r²SCAN+D3(BJ) predicts that Sn2TeS6 [P-31m] has a formation energy of -0.4 eV atom⁻¹.
r²SCAN gives YTi2Co3 [P4/mmm] a formation energy of -0.2 eV atom⁻¹.
GGA-PBEsol gives GeSi13 [Cm] a formation energy of 0.0 eV atom⁻¹.
r²SCAN+D3(BJ) predicts that ZrVN2 [P3m1] has a formation energy of -1.5 eV atom⁻¹.
GGA-PBEsol gives Ge3C5 [Cm] a formation energy of 0.7 eV atom⁻¹.
PET-OMat-S (machine-learned potential) predicts that HgP2 [Cm] has a formation energy of 0.0 eV atom⁻¹.
r²SCAN gives Ga3PAsSb [Cmc21] a formation energy of -0.4 eV atom⁻¹.
MACE-MPA-0 (machine-learned potential) predicts that Sc4SnGeO4 [Cmmm] has a formation energy of -2.5 eV atom⁻¹.